DFT results

We ran r2SCAN+D3(BJ) on a 2D sheet of ordered W0.5Mo0.5SSe (Pm) (N = 2 layers) and found that its hole effective mass m_h* harmonically averaged over directions is 1.202 m_0. When ordered Al0.75Ga0.25Te0.75Se0.25 (Immm) is calculated with SevenNet-l3i5 (machine-learned potential), the modulus of rigidity (Hill average) is 29.88 GPa, the VRH-averaged elastic modulus E is 72.88 GPa, the highest zone-center phonon frequency of the computed cell is 273.0 1/cm, the ν_VRH is 0.220, the longitudinal acoustic velocity (polycrystalline average) is 3.968 km/s and the aggregate shear-wave velocity V_S is 2.378 km/s. We ran rSCAN on a (100)-oriented surface of rutile (titanium(IV) oxide) (film 6.9 angstroms in thickness) (remark: doubtful: it includes the strain energy of another functional's geometry) and found that its surface energy per unit area is 1.07 J/m2. Experimentally, TiO2 (rutile, P42/mnm) has a mean surface energy of 2.2 J/m² (surface enthalpy). When a neutral missing O atom in cubic CsO4Cl (periodic cell with 24 atoms) is calculated with PBE+D3(BJ), the computed largest spacing between adjacent energy levels near the Fermi level is 4.859 eV and the computed occupied-unoccupied gap is 4.859 eV. We ran r2SCAN+D3(BJ) on a 2D sheet of ZrSnS2Se2 (Pm) (1L) and found that its enthalpy of formation is -0.97 eV/atom. We ran PBEsol on a (11-20)-oriented surface of Bh CoPt (film 9.4 angstroms in thickness) and found that its magnetic moment per atom is 1.13 μB/atom. When As replacing S in a sheet of PtSSe (dopant: As, 8.33%) is calculated with GFN1-xTB (tight binding), the D(E) averaged from about 0.4 eV below to about 0.4 eV above E_F is 0.176 states/eV per atom. We ran r²SCAN on Ta2TiVSe8 (C2/m) (remark: doubtful: it includes the strain energy of another functional's geometry) and found that its enthalpy of formation is -0.86 eV/atom. When Cs3Rb2Ca2As3 (Imm2) is calculated with PBEsol0 (remark: doubtful: it includes the strain energy of another functional's geometry), the E_mix (ref. Rb5Ca2As3 and Cs5Ca2As3, both I4/mmm) is 7.983 meV atom⁻¹. We ran SevenNet-l3i5 (machine-learned potential) on In3AlGa2Zn3O12 (Cm) and found that its enthalpy of formation is -1.77 eV/atom. When BaSn3 (P63/mmc) is calculated with r²SCAN, the D(E) averaged from about 0.4 eV below to about 0.4 eV above E_F is 0.410 states/eV per atom. When the (11-20) surface of TiNbCN (R3m) (4.6 Å film) is calculated with PBEsol, the vacuum work function is 3.88 eV.